Computed values

formula  space group  case  theory  result
As2SSe2  C2/m  -  MACE-MPA-0+D3(BJ) (machine-learned potential)  Voigt–Reuss–Hill shear modulus 15.33 GPa; isotropic Young's modulus in the Voigt–Reuss–Hill (VRH) scheme 37.48 GPa; Voigt-Reuss-Hill Poisson ratio ν_VRH 0.222
ZrNi4Ag  F-43m  +1.2% biaxial strain in the (001) plane  MVS  DOS near EF (about ±0.2 eV) 0.690 states/eV per atom
ordered NbW0.5Mo0.5  Pmmm  -  LDA  minimum optical phonon frequency ω_min at the Γ point (imaginary modes negative) 160.7 cm^-1
ScNb2B4  Immm  -  PBEsol+DMFT  long-time d-shell moment in the paramagnet (maximum over sites) 0.000 μB; largest instantaneous d-shell moment m_inst 1.686 μB; quasiparticle mass renormalisation 1.049